Calculations on Li2SrGeS4 (I-42m) with r2SCAN (remark: signs depend on the cell's orientation) yield a linear EO (Pockels) coefficient r63 of 1.71 pm/V and a linear EO (Pockels) coefficient r41 of 1.42 pm/V.